Crystal, Symmetry, Theory, Result
Zr3GeO8, I-42m, r²SCAN, density 5.97 g/cm³; cohesive energy 6.91 eV/atom
Tl2CuCdScTe4, Cm, r²SCAN, density 6.86 g/cm³; energy above competing phases 15 meV/atom; cohesive energy 3.14 eV/atom
In3O, R-3m, r²SCAN, formation energy -0.7 eV per atom
Sr2Y6SbSe7, Fm-3m, PBEsol, volume 25 Å³ per atom